Relaxed structures from a DFT study of Cl on O's site next to interstitial F in ZrO2 (P21/c); on the O site with 3 Zr at a mean 2.09 Å

They can include metastable forms, forms that only their symmetry keeps from distorting, and reference structures, such as a clean host or a free molecule. Many lattices were held, and may come from another functional. Learned potentials proposed many of the starting structures, and made any amorphous part.

A supercell with the defect (1 Cl, 1 F, 95 O and 48 Zr atoms, charge -1, net moment 1 μB), relaxed in HSE06:
145
Lattice="-4.2917 -10.4497 -5.2508 4.2917 -10.4497 5.2508 -11.1685 5.2249 5.2802" pbc="T T T"
Zr -3.376 -10.234 -3.735
O -4.973 -9.16 -2.765
O -4.509 -11.789 -2.501
O -4.518 -6.642 -2.529
O -2.636 -14.78 -1.835
O -7.731 -9.551 -1.839
O -2.637 -9.592 -1.833
O -2.801 -4.65 -1.785
Zr -6.066 -10.716 -1.461
Zr -6.042 -5.466 -1.519
Zr -3.814 -13.29 -1.089
Zr -8.939 -8.076 -1.103
Zr -3.823 -8.084 -1.101
O -2.096 -17.391 -0.797
O -2.104 -12.169 -0.798
O -2.057 -7.053 -0.823
O -7.241 -6.968 -0.771
O -12.413 -6.936 -0.771
O -7.311 -12.109 -0.62
O -0.164 -19.582 -0.133
O -5.386 -14.406 -0.119
O -0.227 -14.4 -0.143
O -10.515 -9.168 -0.119
O -5.376 -9.191 -0.095
O -0.222 -9.198 -0.132
O -10.539 -3.962 -0.104
O -0.209 -4.011 -0.102
O -5.601 -4.01 0.01
O -4.923 -11.735 0.147
O -10.067 -6.494 0.137
O -4.89 -6.523 0.134
O -3.069 -3.503 0.701
O -3.062 -13.957 0.793
O -8.186 -8.748 0.815
O -3.052 -8.742 0.807
O -13.335 -3.501 0.836
O -8.26 -3.464 0.857
Zr -1.348 -18.072 1.109
Zr -1.335 -12.833 1.091
Zr -11.637 -7.619 1.107
Zr -6.482 -7.609 1.115
Zr -1.342 -7.629 1.102
Zr -11.612 -2.4 1.128
Zr -1.367 -2.369 1.148
Zr -6.496 -12.842 1.156
Zr -6.503 -2.384 1.154
Zr -4.237 -15.455 1.544
Zr 0.916 -15.487 1.523
Zr -4.243 -10.23 1.549
Zr 0.927 -10.203 1.472
Zr -9.393 -5.01 1.548
Zr -4.257 -5.005 1.545
Zr 0.9 -5.001 1.509
Zr -4.159 0.163 1.522
Zr -9.388 -10.229 1.557
O -2.549 -16.584 1.838
O -2.553 -11.351 1.834
O -7.675 -6.106 1.849
O -2.529 -6.106 1.82
O -7.697 -11.358 1.911
O -12.834 -6.126 1.852
O -7.701 -0.878 1.858
O -2.702 -1.2 2.16
O -0.775 -14.379 2.447
O -5.81 -14.348 2.528
O -10.956 -9.102 2.514
O -5.813 -9.101 2.531
O -0.661 -9.102 2.495
O -10.962 -3.892 2.53
O -0.675 -3.848 2.494
O -5.759 1.308 2.483
O -5.808 -3.882 2.571
O -0.234 -11.815 2.726
O -5.351 -17.042 2.762
O -10.508 -11.771 2.779
O -5.353 -11.796 2.778
O -10.505 -6.574 2.764
O -5.343 -6.557 2.758
O -0.206 -6.549 2.755
O -5.383 -1.35 2.786
O -10.512 -1.348 2.773
O 1.696 -9.478 3.322
O -8.619 -14.775 3.443
O -3.495 -14.792 3.442
O -3.481 -9.558 3.435
O -3.454 -4.289 3.404
O -8.609 0.93 3.438
O -8.643 -9.571 3.467
O -8.644 -4.353 3.473
Cl 2.521 -12.781 3.575
Zr -6.914 -15.906 3.742
Zr -1.76 -10.682 3.73
Zr -12.072 -5.454 3.742
Zr -1.773 -5.441 3.735
Zr -6.916 -0.202 3.732
Zr -12.076 -10.662 3.753
Zr -6.905 -10.656 3.765
Zr -6.922 -5.441 3.762
Zr -12.119 -0.253 3.751
Zr 0.467 -8.045 4.146
Zr 0.208 -13.471 4.152
Zr -4.664 -13.293 4.178
Zr -9.781 -13.244 4.18
Zr -9.825 -8.059 4.173
Zr -4.674 -8.053 4.17
Zr -9.83 -2.817 4.167
Zr -4.67 -2.821 4.188
Zr -9.849 2.4 4.177
O -8.082 -6.998 4.442
O -8.086 -12.168 4.49
O -2.953 -12.183 4.469
O -2.957 -6.935 4.458
O -8.106 -1.707 4.46
O -1.074 -9.191 5.105
O -6.239 -9.157 5.157
O -6.237 -3.943 5.167
F 2.122 -10.946 5.295
O -10.936 -11.714 5.396
O -5.776 -11.702 5.395
O -0.652 -11.74 5.393
O -10.927 -6.497 5.38
O -5.767 -6.489 5.381
O -0.633 -6.492 5.377
O -10.951 -1.286 5.404
O -5.791 -1.256 5.408
O -10.952 3.927 5.41
O -3.891 -8.729 6.048
O -9.088 -8.699 6.11
O 1.2 -8.679 6.074
O -3.894 -3.534 6.066
O -9.109 -3.401 6.061
O -9.06 1.72 6.064
Zr -7.369 -7.581 6.389
Zr -2.169 -7.639 6.36
Zr -7.361 -2.362 6.361
Zr -5.104 -10.209 6.799
Zr -5.09 -5.02 6.795
O -8.401 -5.851 6.867
O -8.51 -11.33 7.059
O -3.373 -6.131 7.092
O -8.537 -0.862 7.097
O -6.624 -9.113 7.766
O -6.641 -3.827 7.789
O -6.167 -6.511 8.014
Zr -7.731 -5.257 8.948
